Computed values

Task: estimate the HSE06-D3(BJ)//r2SCAN+rVV10 result for the reaction Ru(PhEt)(Et-chd) → Ru(PhEt)* + Et-chd (Ru(PhEt)(Et-chd) = (1-ethyl-1,4-cyclohexadiene)(ethylbenzene)ruthenium) on bare amorphous HfO2 (1.19 nm² cell) (remark: not checked against measurements; one patch of a glass that a learned potential made).
Answer: reaction energy from the separated reactants to the adsorbed products -1.74 eV, ΔE<sub>rxn</sub> (separated reactants → separated products) -0.63 eV and energy required to desorb the gaseous product 1.11 eV